Simulation summary

compound & case & method & remark & density of states within about 0.2 eV of the Fermi level [states/eV per atom] \\
\hline
Ti4Nb2Mo & (001) film, about 12 Å thick ({11-20} on the underlying hexagonal axes) & HSE06 & - & 0.959 \\
InZnBa$_{2}$ & (110)-oriented film, about 14 Å thick, with yttrium in place of the outermost barium & HSE03 & doubtful & 0.517 \\